r2SCAN+rVV10 predicts that a C atom (bonded to H, 2 C and Hf; one of 10 alike) of intact adsorbed HfCp2Cl2 on amorphous Al2O3 with 7.2 OH per nm² (coverage 0.90 per nm²) (remark: one small patch, and a learned potential made the glass; the surface is metastable, as it has a lower form) has a bond distance R(C–H) of 1.08 Å, a shortest C-C bond distance of 1.41 Å, a C-C bond length (max) of 1.42 Å, a bond distance R(C–Hf) of 2.53 Å and a perpendicular height above the outermost heavy atom of the adsorbate-free substrate of 2.4 Å. r2SCAN+rVV10 predicts that a C atom (in C12H33HfN4; bonded to 3 H and N; C-N 1.48 Å) of reacted Hf(NEtMe)4 (turned into C12H33HfN4 (with H from the slab, on O)) on amorphous SiO2 with 4.1 OH per nm² (coverage 0.69 per nm²) (remark: one small patch, and a learned potential made the glass; the surface is metastable, as it has a lower form; other products may be lower) has a bond distance R(C–H) of 1.09 Å and a perpendicular height above the outermost heavy atom of the adsorbate-free substrate of -1.5 Å. r2SCAN+rVV10 predicts that a C atom (in C7H10Pt; bonded to H, 2 C and Pt) of reacted Pt(MeCp)Me3 (split into C7H10Pt (on Co) and 2 × CH3 (on Co)) on bare Co(0001) (coverage 1.19 per nm²) (remark: other products may be lower) has a bond distance R(C–H) of 1.09 Å, a shortest C-C bond distance of 1.43 Å, a C-C bond length (max) of 1.48 Å, a bond distance R(C–Pt) of 2.20 Å and a perpendicular height above the outermost heavy atom of the adsorbate-free substrate of 2.7 Å. r2SCAN+rVV10 predicts that a C atom (bonded to H and 2 C) of intact adsorbed acetylacetone (enol) on clean Ge(100)-p(2×2) with buckled dimers (adsorbed at an areal density of 0.78/nm²) has a bond distance R(C–H) of 1.08 Å, a shortest C-C bond distance of 1.35 Å, a C-C bond length (max) of 1.49 Å and a perpendicular height above the outermost heavy atom of the adsorbate-free substrate of 2.2 Å. r2SCAN+rVV10 predicts that a C atom (bonded to H and 2 C; one of 5 alike) of intact adsorbed aniline on bare, unpassivated (110) NiAl (adsorbed at an areal density of 1.08/nm²) has a bond distance R(C–H) of 1.08 Å, a bond distance R(C–C) of 1.39 Å and a perpendicular height above the outermost heavy atom of the adsorbate-free substrate of 3.6 Å. r2SCAN+rVV10 gives a C atom (bonded to H, N and C; one of 2 alike) of intact adsorbed pyridine on F-covered Si(100)-p(2×1) with all dimers doubly occupied (one F per dimer Si) (adsorbed at an areal density of 0.85/nm²) (remark: at best metastable, as a reacted form is lower) a bond distance R(C–H) of 1.08 Å, a bond distance R(C–N) of 1.35 Å, a bond distance R(C–C) of 1.38 Å and a perpendicular height above the outermost heavy atom of the adsorbate-free substrate of 1.3 Å. r2SCAN+rVV10 predicts that a C atom (in C4H13AlN; bonded to 3 H and N; one of 2 alike) of reacted AlH3(NEtMe2) (split into C4H13AlN (on Cu) and H (on Cu)) on uncovered (111) face of copper (adsorbed at an areal density of 1.14/nm²) (remark: other products may be lower) has a bond distance R(C–H) of 1.09 Å, a bond distance R(C–N) of 1.49 Å and a perpendicular height above the outermost heavy atom of the adsorbate-free substrate of 3.6 Å. r2SCAN+rVV10 predicts that a C atom (bonded to 2 H, C and Al; one of 3 alike) of gaseous triethylaluminium (AlEt3) (free molecule) has a bond distance R(C–H) of 1.10 Å, a bond distance R(C–C) of 1.53 Å and a bond distance R(C–Al) of 1.96 Å. r2SCAN+rVV10 predicts that a C atom (in C9H21HfO3; bonded to 3 H and C; one of 6 alike) of the adsorbed product of the step O-H* + Hf(OiPr)4 → O-Hf(OiPr)3* + iPrOH on surface-hydroxylated m-HfO$_{2}$($\bar{1}$11) (2.3 OH_t and 2.3 OH_br per nm²) (adsorbed at an areal density of 0.76/nm²) (remark: the product may have lower forms) has a bond distance R(C–H) of 1.09 Å, a bond distance R(C–C) of 1.51 Å and a perpendicular height above the outermost heavy atom of the adsorbate-free substrate of 2.0 Å. r2SCAN+rVV10 predicts that a C atom (bonded to 3 H and C; one of 4 alike) of intact adsorbed Si(OEt)4 on uncovered (110) face of molybdenum (adsorbed at an areal density of 0.89/nm²) (remark: partly dissociated, with a bond stretched by over 18%) has a bond distance R(C–H) of 1.09 Å, a bond distance R(C–C) of 1.51 Å and a perpendicular height above the outermost heavy atom of the adsorbate-free substrate of 4.5 Å. r2SCAN+rVV10 gives a C atom (bonded to 2 H and C, and to Ru of the surface) of intact adsorbed C2H4 on bare RuAl(110) (coverage 1.00 per nm²) a bond distance R(C–H) of 1.08 Å, a bond distance R(C–C) of 1.44 Å, a d(C–Ru_surf) of 2.15 Å and a perpendicular height above the outermost heavy atom of the adsorbate-free substrate of 2.3 Å. r2SCAN+rVV10 predicts that a C atom (in C4H11NSi; bonded to 3 H and N; C-N 1.50 Å) of reacted SiMe3(NMe2) (split into C4H11NSi (on N and Si), H (on N) and CH3 (on Si)) on bare β-Si3N4(0001) (coverage 0.67 per nm²) (remark: the surface is metastable, as it has a lower form; other products may be lower) has a bond distance R(C–H) of 1.09 Å and a perpendicular height above the outermost heavy atom of the adsorbate-free substrate of 2.4 Å.